First-principles data

Task: estimate the LDA result for In3P2As (Pmn21).
Answer: lowest zone-center optical phonon frequency (negative if imaginary) 44.20 cm⁻¹

Q: What does r2SCAN give for Na3ClBr2 (P-3m1) (pressure: 0.5 GPa)?
A: The lowest zone-center optical phonon frequency (negative if imaginary) is 67.06 cm⁻¹, the direction-averaged optical dielectric constant is 2.645, the long-wavelength index of refraction (isotropic average) is 1.626 and the signed birefringence (n_ε − n_ω) is -0.004.